First-principles data

1. Sr$_2$Au$_3$Al$_6$ (P31m, #157), lanthanum-on-strontium substitution (LaSr), 1-in-6 replacement: PET-OMat-S (machine-learned potential) ΔE$_{sub}$ -0.60 eV
2. La$_3$GeS$_2$ (11$\bar{2}$0) (P$\bar{3}$m1, #164), 8.5 Å thick layer: DFT-LDA work function Φ 3.09 eV
3. Cu$_4$Hg$_2$Sn$_2$Te$_7$I (Cm, #8), distant pair: GGA-PBEsol pair interaction energy E$_{int}$ (negative values indicate attraction) -0.082 eV
4. ScNi$_8$Au$_3$ (R3m, #160), neutral nickel-site vacancy (VNi) (site 1 of 4), 36-atom supercell, elemental reference states: r²SCAN (remark: doubtful: it includes the strain energy of another functional's geometry) defect formation energy -0.03 eV
5. MgBeGe$_2$P$_4$ (C2, #5): TASK 50th-percentile optical transition energy 5.464 eV
6. Sn$_2$InSbTe$_5$ (Cmc2$_1$, #36), sheet, 2-layer slab: HSE E$_{vac}$ − E$_{VBM}$ 4.76 eV
7. Ti2TaMo3 (P3m1): SevenNet-l3i5 (machine-learned potential) lowest optical-branch frequency at the BZ center (negative for an imaginary mode) 101.5 1/cm
8. Ti$_3$Pd (Pm$\bar{3}$n, #223), niobium-on-titanium substitution (NbTi), 1-in-24 replacement: GGA-PBEsol ΔE$_{sub}$ 0.10 eV
9. CaGeSeO$_6$ (11$\bar{2}$0) (P312, #149), 4.9 Å thick layer: HISS+SOC E$_{vac}$ − E$_{VBM}$ 8.34 eV
10. YCu2Si2, (100) film, about 8 Å thick, with Ag for the outermost Cu: r²SCAN average DOS within approximately ±0.2 eV of the Fermi level 0.416 states/eV per atom
11. Hf$_2$ZrIrN (110) (Cmcm, #63), 9.3 Å thick layer: r²SCAN work function Φ 3.53 eV
12. SrAg$_2$Te$_2$ (C2/c, #15): r2SCAN+D3(BJ)-ATM (remark: doubtful) electron effective mass m* 0.38 m_e
13. ordered Sn$_{0.8}$Ge$_{0.2}$S$_{0.8}$Se$_{1.2}$ (Cm, #8), sheet, 2-layer slab: r2SCAN+D3(BJ) electron effective mass m* 0.37 m_e
14. Fe$_3$PtNi$_4$ (Pmmm, #47), neutral platinum-site vacancy (VPt), 32-atom supercell, elemental reference states: GGA-PBEsol defect formation energy 1.59 eV
15. In2MnTeO8 (Cmmm), Mg substituting for In, 1 in 4: optB86b-vdW+U total spin magnetic moment of the cell 5.074 μB, maximum atom-resolved spin moment 3.128 μB
16. SrPdAgSi$_2$ (100) (I$\bar{4}$m2, #119), 8.7 Å thick layer: r2SCAN+rVV10 computed band gap 0.00 eV